Calculated properties

When an F atom (bonded to Hf of the surface) of reacted ClF3 (split into ClF2 (on Hf) and F (on Hf)) on monoclinic HfO2(-111) hydroxylated to 2.3 bridged and 2.3 terminal OH groups/nm² (adsorbed at a surface density of 0.76 × 10¹⁴ per cm²) is calculated with r2SCAN ΔSCF on r2SCAN+rVV10 geometries (remark: not checked against measurements; other products may be lower), the F 1s core-electron binding-energy shift relative to molecular ClF3 in the gas phase, F bound to Cl, mean over 3 atoms is -4.26 eV, the F 1s CLS, initial-state component, relative to F bonded to Cl in ClF3(g), 3-atom mean is -2.72 eV and the core-hole screening (final-state) term of the F 1s shift relative to F bonded to Cl in gaseous ClF3, a 3-atom average is -1.54 eV.